With r²SCAN+rVV10//rev-vdW-DF2, we obtain for the reaction Cu(P(CH3)3)(acac)* → Cu(P(CH3)3)* + acac* on Al/Cu-terminated η2-CuAl(001) (axes b < c < a) (acac: acetylacetonate) (remark: the same calculation in rev-vdW-DF2 missed its lab check) an activation barrier relative to the adsorbed reactant of 0.43 eV and an apparent activation barrier, referenced to the gas-phase reactant of -3.18 eV.
With rev-vdW-DF2, we obtain for the band of the Ga-O stretch of O bonded to Al and Ga (mixed with the Al-O stretch of O bonded to Al and Ga; one mode per cell) at the reacting site after the step AlMe2* → AlMe* + Me* (earlier: AlMe3 monomer dissociates at its bond to Me) on pristine amorphous InGaZnO4 (A_cell = 1.2 nm²) (remark: not checked against measurements; one small patch, and a learned potential made the glass; the product may have lower forms) an infrared intensity per cell for polarization perpendicular to the surface of 4.1 km/mol.